Simulation summary

With PET-OMat-S (machine-learned potential), we obtain for rhombohedral Ba₂LaRuO₆ (R3̄) (+2% uniaxial strain along [11-20], other dimensions held) (remark: not the ground state; without LO-TO splitting) a top zone-centre optical mode of 684 cm^-1. With PET-OMat-S (machine-learned potential), we obtain for cubic Fe₂CoPb (F4̄3m) (remark: without LO-TO splitting) a top zone-centre optical mode of 209 cm^-1. With DFT (r2SCAN), we obtain for trigonal SnGe (P3̄m1) (at 1 GPa) (remark: without LO-TO splitting) a top zone-centre optical mode of 242 cm^-1. With DFT (r2SCAN), we obtain for tetragonal Hf₂Si₂SeS (P4mm) (remark: without LO-TO splitting) a top zone-centre optical mode of 340 cm^-1. Calculations on tetragonal Ta₃In (P4/mmm) (+2.4% biaxial strain in the (100) plane, other dimensions held) with DFT-PBEsol (remark: without LO-TO splitting) yield a top zone-centre optical mode of 172 cm^-1. With DFT (r2SCAN), we obtain for rhombohedral Ni₃AgAu₂In₆ (R3̄) (+1.5% biaxial strain in the (0001) plane) (remark: without LO-TO splitting) a top zone-centre optical mode of 227 cm^-1. Calculations on cubic TiCu₃ (Pm3̄m) with DFT (r2SCAN) (remark: without LO-TO splitting) yield a top zone-centre optical mode of 243 cm^-1. Calculations on monoclinic PbGeS₂Se₂ (C2/m) with rVV10 (remark: without LO-TO splitting) yield a top zone-centre optical mode of 194 cm^-1. With MACE-MPA-0 (machine-learned potential), we obtain for tetragonal Sr₂Pd (I4/mmm) (remark: without LO-TO splitting) a top zone-centre optical mode of 119 cm^-1. With DFT (r2SCAN), we obtain for orthorhombic NbPd₂ (Immm) (-3% biaxial strain in the (100) plane) (remark: without LO-TO splitting) a top zone-centre optical mode of 221 cm^-1. With DFT-PBEsol, we obtain for Al3NP2 (P-4m2) (remark: without LO-TO splitting) a top zone-centre optical mode of 571 cm^-1. With PET-OMat-S (machine-learned potential), we obtain for orthorhombic Li₅NBr₂ (Immm) (remark: without LO-TO splitting) a top zone-centre optical mode of 642 cm^-1. Calculations on rhombohedral MgZn₆O₇ (R3m) with DFT-PBEsol (remark: without LO-TO splitting) yield a top zone-centre optical mode of 609 cm^-1. With hybrid DFT (HSE06), we obtain for tetragonal Mn₂P (P4/nmm) (remark: not the ground state; doubtful; without LO-TO splitting) a top zone-centre optical mode of 290 cm^-1. With DFT (r2SCAN), we obtain for tetragonal Fr₂MoOCl₅ (I4mm) (remark: without LO-TO splitting) a top zone-centre optical mode of 972 cm^-1. Calculations on orthorhombic Cd₅Se₃Te₂ (Imm2) (-1.6% biaxial strain in the (010) plane) with bond-order (force field) (remark: without LO-TO splitting) yield a top zone-centre optical mode of 228 cm^-1. Calculations on orthorhombic SrMgZn₂Ga (Imm2) with DFT-PBEsol (remark: without LO-TO splitting) yield a top zone-centre optical mode of 248 cm^-1. Calculations on hexagonal MgCl₂ (P6₃mc) with r2SCAN+D3(BJ) (remark: without LO-TO splitting) yield a top zone-centre optical mode of 405 cm^-1. Calculations on rhombohedral Ca₂Ir₃Si (R3̄m) with hybrid DFT (HSE06) (remark: without LO-TO splitting) yield a top zone-centre optical mode of 295 cm^-1. With MACE-MPA-0 (machine-learned potential), we obtain for cubic WMo₂Mn (F4̄3m) (remark: without LO-TO splitting) a top zone-centre optical mode of 226 cm^-1. With DFT-PBEsol, we obtain for hcp Ag (P63/mmc) (-1% biaxial strain in the (11-20) plane) (remark: without LO-TO splitting) a top zone-centre optical mode of 180 cm^-1. Calculations on rhombohedral PtSe₂ (R3̄m) with HSE06+D3(BJ) (remark: without LO-TO splitting) yield a top zone-centre optical mode of 246 cm^-1. Calculations on rhombohedral Na₂CaGeCl₆ (R3) (at 0.5 GPa) with DFT-PBEsol (remark: without LO-TO splitting) yield a top zone-centre optical mode of 244 cm^-1. With r2SCAN+D3(BJ), we obtain for trigonal SbS (P3̄m1) (+2.25% shear strain between [11-20] and [0001]) (remark: without LO-TO splitting) a top zone-centre optical mode of 279 cm^-1.